Computed values

When phosphorus at the silicon position in pseudowollastonite (CaSiO<sub>3</sub>) in #15 (8f site at (0.21, 0.46, 0.12), most favorable growth conditions for the defect) is calculated with r²SCAN with HSE06 band edges, the defect formation enthalpy with the Fermi energy at midgap is 0.11 eV. We ran r²SCAN+rVV10 on tetragonal CoSe and found that its shortest Co–Se distance is 2.34 Å. We ran r2SCAN on a germanium–vacancy defect pair (Ge<sub>Y</sub>–V<sub>Y</sub>) in C-type Y<sub>2</sub>O<sub>3</sub> (remark: the host may rearrange around Ge_Y–v_Y(+1)) and found that its E<sub>b</sub> ((Ge<sub>Y</sub>-V<sub>Y</sub>)<sup>•</sup> formed from Ge<sub>Y</sub><sup>•</sup> + V<sub>Y</sub><sup>×</sup>, energy released on pairing) is 1.17 eV. We ran r²SCAN+rVV10 on a SnGe<sub>3</sub>Te<sub>4</sub>(102) slab in #47 (SnGe<sub>3</sub>Te<sub>4</sub> termination above SnGe<sub>3</sub>Te<sub>4</sub>) and found that its E<sub>surf</sub> is 0.35 J/m^2. When the (100) surface of YMn7O12 in Im-3 (ending in YMn3O4 over 2 O) is calculated with r2SCAN, the WF is 2.86 eV. When carbon at the nitrogen position in chalcopyrite GaAlN<sub>2</sub> is calculated with HSE06, the trap level E<sub>t</sub> − E<sub>v</sub> (0/+) is 0.48 eV, the trap depth E<sub>c</sub> − E<sub>t</sub> (0/+) is 3.75 eV, the trap level E<sub>t</sub> − E<sub>v</sub> (-/0) is 1.34 eV and the trap depth E<sub>c</sub> − E<sub>t</sub> (-/0) is 2.89 eV. When a D019 LaAl<sub>3</sub>(10-10) slab (La termination above Al) is calculated with r2SCAN, the vertical relaxation of surface lanthanum (negative towards the centre of the slab) is -0.18 Å. We ran HSE06 on a Cd<sub>4</sub>OS<sub>3</sub>(010) slab in #31 (Cd termination above S, from the bulk band edges) and found that its electron affinity χ is 4.72 eV.